formula; space group; case; theory; remark; initial-state shift in Zr 3d core-electron binding energy (ΔCEBE) from its perfect-crystal value, for a single atom 2.8 Å from the defect center [eV]; initial-state shift in Zr 3d core-electron binding energy (ΔCEBE) from its perfect-crystal value, for a single atom 2.9 Å from the defect center [eV]; initial-state shift in Zr 3d core-electron binding energy (ΔCEBE) from its perfect-crystal value, for a single atom 3.1 Å from the defect center [eV]; initial-state shift in Zr 3d core-electron binding energy (ΔCEBE) from its perfect-crystal value, for a single atom 3.5 Å from the defect center [eV]; initial-state shift in Zr 3d core-electron binding energy (ΔCEBE) from its perfect-crystal value, for a single atom 3.9 Å from the defect center [eV]; initial-state shift in Zr 3d core-electron binding energy (ΔCEBE) from its perfect-crystal value, for a single atom 4.1 Å from the defect center [eV]
monoclinic ZrO2; #14; complex formed by a substitutional Ge impurity at the Zr site and a substitutional N impurity at the O site (Ge_Zr–N_O), defect charge -1, O site with CN = 4, host d(O–Zr) = 2.15–2.27 Å; r2SCAN; such values missed their lab check, which had only other elements; -0.45; -0.51; -0.15; -0.32; -0.41; -0.32